Simulation summary

At the HSE06 on r²SCAN geometries level, a Ga atom (bonded to 4 O; 2.89 Å from the defect) at interstitial H (charge -1; as a hydroxyl; nearest metals Ga at 2.4 Å, Ga at 2.5 Å, Ga at 2.5 Å, Ga at 2.7 Å and Ga at 2.9 Å) in amorphous gallium-zinc oxide (5:1 Ga:Zn) (remark: such values missed their lab check; a learned potential made the glass; metals trap two of the electrons; includes a lasting rearrangement of the glass) shows a nuclear quadrupole coupling constant C_Q of ⁷¹Ga of 12.7 MHz.
According to r²SCAN+rVV10, a single aluminum adatom on ruthenium (0001) subjected to 1.5% in-plane biaxial compression (remark: the program warned about an electronic state) has a d_min(adatom–Ru) at the saddle point of the lowest-energy hopping path of 2.39 Å, a saddle-point height over the outermost atom of the clean surface, lowest-energy hopping path of 1.93 Å, a q_Bader(TS), lowest-barrier hop of 1.10 e and a Hirshfeld spin moment (absolute value) of the diffusing adatom at the top of the lowest hopping barrier of 0.00 Bohr magnetons.